At the r2SCAN+rVV10 with independent particles and HSE06's gap, where absorption reaches 1 per μm level, cubic CsSrH3 [Pm-3m] (gap: HSE06, wavelength: 589, thickness: 500) shows an E(α = 1 μm⁻¹) of 3.83 eV.
At the r2SCAN with independent particles and HSE06's gap, where absorption reaches 1 per μm level, Ruddlesden-Popper SrLa2Al2O7 [I4/mmm] (gap: HSE06, wavelength: 589, thickness: 500) (remark: by direct transitions alone, 1.12 eV above the indirect gap) shows an E(α = 1 μm⁻¹) of 5.52 eV.
At the r2SCAN+rVV10 with independent particles and HSE06's gap, where absorption reaches 1 per μm level, Cd2(PO4)(OH) [P-1] (gap: HSE06, wavelength: 589, thickness: 500) (remark: by direct transitions alone, 0.71 eV above the indirect gap) shows an E(α = 1 μm⁻¹) of 4.84 eV.
According to r2SCAN+rVV10 with independent particles and HSE06's gap, where absorption reaches 1 per μm, rhombohedral Lu3O3SCl [R-3m] (gap: HSE06, wavelength: 589, thickness: 500) (remark: 0.59 eV above the gap) has an E(α = 1 μm⁻¹) of 4.94 eV.
According to r2SCAN with independent particles and HSE06's gap, where absorption reaches 1 per μm, calcite-type aluminium orthoborate (gap: HSE06, wavelength: 193, thickness: 500) (remark: by direct transitions alone, 0.59 eV above the indirect gap) has an E(α = 1 μm⁻¹) of 8.54 eV.
At the r2SCAN with independent particles and G0W0's gap, where absorption reaches 1 per μm level, orthorhombic Ca2(PO4)I [Pbcm] (gap: G0W0, wavelength: 589, thickness: 500) shows an E(α = 1 μm⁻¹) of 6.74 eV.
According to r2SCAN with independent particles and HSE06's gap, where absorption reaches 1 per μm, monoclinic Ca3TeO6 (tricalcium tellurate) [P2_1/c] (gap: HSE06, wavelength: 589, thickness: 500) (remark: by direct transitions alone, 0.51 eV above the indirect gap) has an E(α = 1 μm⁻¹) of 5.97 eV.
At the r2SCAN with independent particles and HSE06's gap, where absorption reaches 1 per μm level, trigonal MgB2H2F6 [P-3] (gap: HSE06, wavelength: 589, thickness: 500) (remark: by direct transitions alone, 0.29 eV above the indirect gap) shows an E(α = 1 μm⁻¹) of 9.59 eV.
At the r2SCAN with independent particles and HSE06's gap, where absorption reaches 1 per μm level, CrVO4-type indium orthophosphate (gap: HSE06, wavelength: 589, thickness: 500) (remark: by direct transitions alone, 1.74 eV above the indirect gap) shows an E(α = 1 μm⁻¹) of 6.20 eV.
According to r2SCAN with independent particles and G0W0's gap, where absorption reaches 1 per μm, triclinic GaAlSiO5 [P-1] (gap: G0W0, wavelength: 589, thickness: 500) (remark: by direct transitions alone, 0.45 eV above the indirect gap) has an E(α = 1 μm⁻¹) of 8.22 eV.
According to r2SCAN with independent particles and HSE06's gap, where absorption reaches 1 per μm, tetragonal KLaBe4N4 [P4/nbm] (gap: HSE06, wavelength: 589, thickness: 500) (remark: by direct transitions alone, 0.77 eV above the indirect gap) has an E(α = 1 μm⁻¹) of 3.77 eV.